First-principles data

When a Zn atom (neighbours O at 1.95, 1.98, 1.98 and 1.98 Å; nearest metal Zn at 2.96 Å; 3.92 Å from the defect) at an O vacancy (charge +1; the missing O was bonded to 2 Ga and 1 Zn; nearest metals Ga at 1.7 Å, Ga at 1.8 Å, Zn at 2.1 Å, Zn at 3.1 Å and Ga at 3.3 Å) in amorphous Ga-Zn oxide (Ga:Zn = 2:1) is calculated with HSE06 on r²SCAN geometries (remark: not checked against measurements; a learned potential made the glass; the isotropic part lacks core polarization; this form is never the stable one in HSE06), the A_iso(⁶⁷Zn) is 18.0 MHz, the smallest-magnitude principal value of the ⁶⁷Zn hyperfine tensor is 17.1 MHz, the principal ⁶⁷Zn HFCC (middle in magnitude) is 17.3 MHz and the ⁶⁷Zn hyperfine tensor eigenvalue of greatest magnitude is 19.6 MHz.
When a Zn atom (neighbours O at 1.86, 1.97 and 2.12 Å; H at 1.78 Å; nearest metal In at 3.02 Å; 1.78 Å from the defect) at an O vacancy holding one H (charge 0; as H on metal; the missing O was bonded to 1 In, 1 Ga and 2 Zn; nearest metals Ga at 2.0 Å, Zn at 2.2 Å, In at 2.3 Å, Zn at 2.4 Å and In at 3.5 Å) in amorphous InGaZnO4 is calculated with HSE06 on r²SCAN geometries (remark: not checked against measurements; a learned potential made the glass; it may ionize in a larger cell; the isotropic part lacks core polarization; this form is never the stable one in HSE06), the A_iso(⁶⁷Zn) is 13.9 MHz, the smallest-magnitude principal value of the ⁶⁷Zn hyperfine tensor is 12.5 MHz, the principal ⁶⁷Zn HFCC (middle in magnitude) is 12.9 MHz and the ⁶⁷Zn hyperfine tensor eigenvalue of greatest magnitude is 16.4 MHz.